First-principles data

Sr3Sb2O8 in R-3m by GGA-PBEsol (remark: doubtful) → hole mass (harmonic mean over directions) 2.336 m_e